D022 Al3Hf(112) with one adsorbed O atom per cell, surface area per cell: 116 Å² / r²SCAN (remark: not checked against measurements) / fraction of reflected electrons with conserved in-plane wavevector: 0.69 / fraction of electrons undergoing interband reflection: 0.27
gas-phase reaction B(NHtBu)3 → B(NHtBu)2 + NHtBu / a collision-limit estimate on PBE0-D3(BJ) (remark: not checked against measurements) / maximum possible log10 k∞ at 200 °C, k∞ in s⁻¹: -28.5 / maximum possible log10 k∞ at 300 °C, k∞ in s⁻¹: -19.7 / maximum possible log10 k∞ at 400 °C, k∞ in s⁻¹: -13.6
Cl in place of one Mo atom 3.0 Å below the Mo(100) surface / RPBE on rescaled rev-vdW-DF2 geometries (remark: the same calculation in rev-vdW-DF2 missed its lab check on pure metals) / substitution energy ΔE_sub (Cl source: HCl gas minus 0.5 H2, Mo sink: solid Mo): 4.02 eV / impurity segregation energy, E(this site) − E(same site type 4.6 Å deep): -0.67 eV
monoclinic ZrO2 [P21/c], N on O's site next to interstitial H, in its lowest form at each charge / HSE06 (remark: the pair may not be bound; not checked against measurements) / relaxation volume for q = -2, E_F at the VBM: 4.7 Å3 / relaxation volume for q = -2, E_F at the CBM: 5.8 Å3 / gradient of formation energy against tensile biaxial strain, (001) plane, charge -2, p-type limit (E_F at VBM): -190 meV/% / dE_f/dε (uniaxial stress ∥ [100], tensile ε > 0, q = -2, E_F = E_VBM): -127 meV/%
a-InGaZnO (In:Ga:Zn = 3:2:1), Zn atom (bonded to 4 O; 3.06 Å from the defect) at an O vacancy holding two H (charge 0; as two H on metals; the missing O was bonded to 2 In, 1 Ga and 1 Zn; nearest metals Zn at 1.9 Å, Ga at 2.1 Å, In at 2.5 Å, In at 3.1 Å and In at 3.6 Å) / LAK on r2SCAN geometries (remark: such values missed their lab check; a learned potential made the glass) / C_Q (e²qQ/h) of ⁶⁷Zn: 34.5 MHz
cobalt aluminide (CoAl) [Pm-3m], under uniaxial tension along [111], all other stress components relaxed / r²SCAN (remark: run without spin, though a magnetic state lies lower at the highest stress) / true stress at 30% tensile strain: 33.2 GPa / true stress at 32.5% tensile strain: 32.6 GPa
amorphous SiO2 surface at a coverage of 4.1 F atoms per nm², O atom (in C2H4O; bonded to C, and to Si of the surface) of reacted MeCHO (inserted into a surface Si-O bond), areal coverage of 0.69 per square nanometer / r2SCAN ΔSCF on r2SCAN+rVV10 geometries (remark: not checked against measurements; one small patch, and a learned potential made the glass; the surface is metastable, as it has a lower form; other products may be lower) / core-level O 1s binding-energy shift (relative to O bonded to C in gaseous MeCHO): 0.01 eV / initial-state part of the O 1s shift (relative to O bonded to C in gaseous MeCHO): 1.25 eV / final-state (screening) part of the O 1s shift (relative to O bonded to C in gaseous MeCHO): -1.24 eV
uncovered (111) face of rhodium, surface Rh atom (bonded to H and 9 Rh; level with the adsorbate-free surface's top heavy atom; one of 2 alike) beside reacted HCOOH (split into CHO2 (on Rh) and H (on Rh)), areal coverage of 1.01 per square nanometer / r2SCAN ΔSCF on r2SCAN+rVV10 geometries (remark: other products may be lower) / Rh 3d5/2 XPS peak position on a Fermi-referenced binding-energy scale calibrated with one measured line: 306.73 eV / Rh 3d5/2 binding energy shift relative to the substrate peak: -0.49 eV / initial-state Rh 3d5/2 chemical shift referenced to the substrate signal: -0.55 eV / screening component of the substrate-referenced rhodium 3d5/2 binding-energy shift: 0.06 eV
NiO + O⁺ + 2e⁻ channel in the electron ionization of gas-phase NiO2 / r2SCAN-D4//ωB97X-D3(BJ) (remark: not checked against measurements; a ground state's spin is unsure) / reaction threshold energy from thermochemistry at 0 K: 16.88 eV
a-InGaZnO (In:Ga:Zn = 1:3:6), Ga atom (with a share of the trapped electrons; neighbours O at 1.84, 1.86 and 1.89 Å; nearest metal Ga at 2.74 Å; 1.43 Å from the defect) at an O vacancy (charge 0; the missing O was bonded to 2 Ga and 2 Zn; nearest metals Ga at 1.4 Å, Ga at 1.6 Å, Zn at 2.1 Å, Zn at 2.5 Å and Zn at 3.3 Å) / r²SCAN (remark: such values missed their lab check; a learned potential made the glass) / ⁷¹Ga NMR quadrupolar coupling parameter C_Q: -5.6 MHz / quadrupole asymmetry parameter η: 0.66
an isolated pair of neutral Fe and Sr atoms, lowest electronic state found, head-on collision, by centre-of-mass energy / scalar-relativistic r2SCAN (remark: not checked against measurements) / turning-point distance for a collision energy of 1000 eV: 0.582 Å / turning-point distance for a collision energy of 3000 eV: 0.4033 Å
rhombohedral antimony tritelluride, N atom occupying a Te lattice site, 6c Wyckoff site, 3 Sb neighbors, mean distance 3.00 Å / DD-RSH-CAM / shortest N–Sb separation, defect charge -1: 2.12 Å / Δr(N) from the lattice site, q = -1: 1.04 Å
O loss from GeO(OH)⁺ to give Ge(OH)⁺ in the gas phase / ωB97M-V//ωB97X-D3(BJ) (remark: not checked against measurements) / ΔE of dissociation at 0 K: 1.40 eV
amorphous indium gallium oxide with an atomic In:Ga ratio of 1:1, O atom (bonded to 1 In and 2 Ga; to 2 In and 2 Ga without the defect; 2.56 Å from the defect) at interstitial H (charge -1; as H on metal; nearest metals Ga at 1.7 Å, In at 2.0 Å, In at 2.7 Å, Ga at 3.0 Å and In at 3.6 Å) / r²SCAN (remark: not checked against measurements; a learned potential made the glass; usually not the lowest form at this charge; without the cell's charged background, about 0.2 eV higher per unit of positive charge; with the core hole its sign may differ) / initial-state O 1s core-level binding energy shift relative to the O average in the defect-free film: -0.31 eV / defect-induced initial-state shift in the O 1s binding energy of the same atom: -0.23 eV
amorphous Al2O3 with a surface F density of 7.2 nm⁻², reaction F* + HfCl4 → Cl* + HfFCl3, 1.11 nm² periodic slab model / optB88-vdW//r2SCAN+rVV10 (remark: not checked against measurements; one patch of a glass that a learned potential made; other bonds change too; the slab has a lower form) / reaction energy from the separated reactants to the adsorbed products: -1.55 eV / reaction energy from the separated reactants to the separated products: 0.01 eV / E_des of the gaseous product: 1.56 eV
alpha-Ga2O3 [R-3c], Ti on Ga's site, charge +1, no free-carrier scattering, 1e20 defects/cm³ / HSE06 (partly with r2SCAN force constants) + T-matrix and Boltzmann transport (remark: the same calculation in r2SCAN missed its lab check on dopants that give free carriers; the defect's scattering is probably a little low) / mean phonon-defect scattering rate τ⁻¹ at a frequency of 1.5 THz: 0.26 ns⁻¹ / mean phonon-defect scattering rate τ⁻¹ at a frequency of 2 THz: 1.1 ns⁻¹ / mean phonon-defect scattering rate τ⁻¹ at a frequency of 3 THz: 9.8 ns⁻¹ / mean phonon-defect scattering rate τ⁻¹ at a frequency of 4 THz: 32 ns⁻¹ / mean phonon-defect scattering rate τ⁻¹ at a frequency of 6 THz: 28 ns⁻¹ / mean phonon-defect scattering rate τ⁻¹ at a frequency of 8 THz: 72 ns⁻¹